Task: estimate the GGA-PBEsol result for PmPd6Bi (Fm-3m, no. 225) (wavelength: 633, thickness: 10).
Answer: chroma in the L*a*b* color space 4, solar-weighted absorptance of a planar surface 46 %, T_vis (10 nm film) 24 % and spectral width of the hyperbolic region 0.00 eV